mBEEF predicts that the (10-10) surface of Hf3RhPd2Al3 (P-62m) (6.2 Å film) has a work function of 3.8 eV.

optB88-vdW predicts that Sc3IrO (Cmcm) has a density of states within about 0.4 eV of the Fermi level of 0.773 states/eV per atom.

GGA-PBEsol predicts that Ru2BC3 (Fmm2) has a mean distance from C to its 3 nearest neighbours of 1.517 Å.

HSE predicts that a Sr3As2(010) slab (Immm) (11.9 Å film) has a theoretical smallest direct gap of 0.789 eV.

GGA-PBEsol gives a Cu8In(100) slab (I4/mmm) (3.9 Å film) a surface energy of 1.8 J/m².

r²SCAN predicts that VMoNi8 (P4/m) has a volume of 11 Å³ per atom.

r2SCAN+D4 predicts that the point defect Li_i× in infinite-layer CaCuO2 (32-atom cell) has a density of states within about 0.4 eV of the Fermi level of 0.156 states/eV per atom.

HSE predicts that the point defect Ni_Pd in V7Pd (I4/mmm) (1 in 4) has a density of states within about 0.4 eV of the Fermi level of 0.684 states/eV per atom.

BEEF-vdW gives the point defect P_As (site 4 of 6) in BaAs2 (Pc) (1 in 24) (remark: doubtful: it includes the strain energy of another functional's geometry) a substitution energy of 0.0 eV.

TM predicts that a RbNaTlBi(11-20) slab (R3m) (5.3 Å film) has an electron affinity of 1.8 eV.

r²SCAN gives an AgAuAl2O4(11-20) slab (P-6m2) (5.8 Å film) an electron affinity of 3.7 eV.

GGA-PBEsol predicts that a CoPt2Ni3(010) slab (Cm) (3.9 Å film) has a density of states within about 0.2 eV of the Fermi level of 1.569 states/eV per atom, a spin polarisation near the Fermi level of -70.96 % and a largest spin moment on one atom of 2.056 μB.

HSE gives the (100) surface of CdHg2S3 (Cmc21) (6.2 Å film) an ionization energy of 6.6 eV.

r2SCAN+SOC gives La2RhSn4 (Amm2) a density of states within about 0.2 eV of the Fermi level of 0.502 states/eV per atom.

HSE12s gives a scheelite-type GdVO4(001) slab (5.6 Å film) a largest spin moment on one atom of 6.942 μB.

HSE gives the point defect Va_Mg× (next to 6 Mg and 4 Rh) in CaMg8Rh4 (C2/m) (26-atom cell) a density of states within about 0.4 eV of the Fermi level of 0.363 states/eV per atom.

HISS gives the (10-10) surface of TiNiSi (P-62m) (15.7 Å film) a theoretical band gap of 0.0 eV.

PET-OMat-S (machine-learned potential) predicts that Rh4AlGa3Ge2 (Cm) has a transverse speed of sound in a polycrystal of 2.156 km/s and an elastic Debye temperature of 287.5 K.

r2SCAN+D3(BJ)-ATM gives a 2D sheet of ZrSnS3Se (Pmn21) (2 layers) a cleavage energy of 0.2 J/m².

GGA-PBEsol predicts that GaAl3N2Sb2 (Cmm2) has a density of states within about 0.4 eV of the Fermi level of 0.236 states/eV per atom.

r²SCAN predicts that Sc6Rh5Ge (Immm) has a lattice constant a of 4.561 Å, a lattice constant b of 6.470 Å and a lattice constant c of 13.78 Å.

GGA-PBEsol gives Nb14WMn (P4/mmm) a density of states within about 0.4 eV of the Fermi level of 1.187 states/eV per atom.

GGA-PBEsol predicts that the point defect Ti_Au× (12-fold site) in Ti4MnAu3 (P4/mmm) (32-atom cell) has a mean outward shift of the defect site's first shell of neighbours of -0.013 Å and a largest shift of a host atom of 0.083 Å.

r²SCAN gives Sc2Cr2CSi2 (C2/m) (remark: doubtful: it includes the strain energy of another functional's geometry) a formation energy of -0.6 eV per atom.